formula & symmetry & method & result \\
\hline
monoclinic P6Sr3Tm2U & C2/m & r2SCAN+rVV10 & minimum U–P interatomic distance 2.69 Å; minimum Tm–P interatomic distance 2.81 Å; minimum Sr–P interatomic distance 3.03 Å \\
C$_{12}$H$_{24}$Ba$_2$Cl$_2$N$_4$NiO$_{18}$ & P$\bar{1}$ & r2SCAN+U+rVV10 & valence band edge splitting ΔE$_v$ between spin channels 0.48 eV; opposite-spin conduction band edge above the CBM 0.02 eV \\